Calculated properties

Calculations on CaCu2S2 [I41/amd] (compare: structure) with GGA-PBE yield an equilibrium volume V_0 (GGA-PBE) of 20.15 Å³ per atom and a ΔE_f (PBE) of -0.910 eV per atom.

Calculations on cesium lithium bromide (CsLi2Br3) [Immm] with r²SCAN+rVV10 yield a heat of formation of -1.84 eV per atom.

With r²SCAN+U+V, we obtain for molybdenum(III) fluoride (MoF3) [R-3c] (element: Mo) a mean Hubbard parameter U from r2SCAN linear-response calculations of 3.94 eV and a metal–ligand ⟨V⟩ (LR, r2SCAN) of 1.20 eV.

With r²SCAN, we obtain for cesium neodymium zinc oxide (CsNdZnO3) [P6_3/mmc] a mean atomic volume of 18.9 Å³ per atom.

With r²SCAN, we obtain for BaHf(PO4)2 [C2/m] a mean atomic volume of 14.9 Å³ per atom.

With HSE06+D3, we obtain for Tl2CuNiFeS4 [P4_222] a net magnetic moment μ of 0.00 Bohr magnetons per atom.

Calculations on GdScVB6 [Pmma] with GGA-PBE yield a density of 5.80 g/cm³, an energy relative to the most stable decomposition products of 15 meV/atom, a crystal binding energy relative to isolated atoms of 6.35 eV per atom and a total density of states (TDOS) at E_F of 0.32 per eV per atom.

Calculations on MoGeSb [Pmmn] with r²SCAN yield a density of 8.77 g/cm³, an energy relative to the most stable decomposition products of 128 meV/atom, a crystal binding energy relative to isolated atoms of 3.99 eV per atom and a total density of states (TDOS) at E_F of 0.39 per eV per atom.

Calculations on ZrSeCl [P-1] with r²SCAN+rVV10 yield a net magnetic moment μ of 0.00 Bohr magnetons per atom.

With GGA-PBE, we obtain for NbGa5 [P4/mmm] an elastic shear modulus of 42 GPa and a Young's modulus of 109 GPa.

With r²SCAN, we obtain for KAu2Ga2 intermetallic [Pmmn] a mean atomic volume of 22.3 Å³ per atom.

With PBEsol+DMFT at 600 K with a fixed double counting, paramagnetic, we obtain for ThCr2Si2-type TlCo2S2 [I4/mmm] (double counting: fixed, kelvin: 600) a charge gap of the paramagnetic DMFT solution of 0.0 eV, a m*/m_DFT from DMFT of 2.6, a Sommerfeld coefficient γ per formula unit from DMFT of 66.3 mJ/(mol K²), a largest dynamically screened local magnetic moment along a single axis in the paramagnetic phase (DMFT) of 1.1 μ_B and a largest instantaneous local magnetic moment along one axis from DMFT of 1.76 μ_B.

With r²SCAN+rVV10, we obtain for YScH4Cl2 [Pm] a mean atomic volume of 13.1 Å³ per atom.

Calculations on potassium cobalt iron oxide (K3CoFeO5) [Ama2] with a learned potential, on a structure that the potential relaxed and DFT didn't yield a V_MLIP (MLIP-relaxed geometry, not DFT-relaxed) of 17.75 Å³ per atom, a ΔE_f with both energy and relaxation from an ML potential instead of DFT of -1.513 eV per atom and a machine-learned force field energy above the hull of competing phases (MLFF-optimised geometry, not optimised by DFT) of 77 meV/atom.

Calculations on thallium calcium oxide (Tl2Ca2O5) [Cmcm] with r²SCAN yield a calculated minimum direct band gap of 1.51 eV.

With PBE+U, we obtain for manganese chromium vanadium oxide (MnCrVO5) [C2/c] a density of 3.90 g/cm³.

With GGA-PBE, we obtain for chromium niobium nitride (CrNbN2) [P-6m2] (nonmagnetic calculation) a heat of formation of -0.66 eV per atom.

Calculations on β-tellurium(VI) oxide with HSE yield a calculated minimum direct band gap of 2.95 eV.

With r²SCAN+rVV10, we obtain for strontium europium zirconium oxide (SrEuZr2O6) [R32] a maximum atomic magnetic moment μ_max of 6.70 μ_B, a magnetization of 0.59 T and an energy gain of the FM state over the most stable alternative spin configuration of 2 meV per magnetic atom.

With HSE, we obtain for CuAuIBr [Cmme] a calculated bandgap of 1.87 eV.

Calculations on potassium sodium molybdenum oxide (KNaMoO4) [P1] with r²SCAN yield a heat of formation of -2.24 eV per atom.

With r²SCAN+rVV10, we obtain for KSrTaTcO6 [F-43m] a net magnetic moment μ of 0.00 Bohr magnetons per atom.

With GGA-PBE, we obtain for calcium holmium telluride (CaHo2Te4) [R-3m] (remark: 4f levels left out) a calculated minimum direct band gap of 1.92 eV.

Calculations on cesium iron fluoride (CsFe2F6) [Imma] with HSE yield a calculated bandgap of 1.46 eV.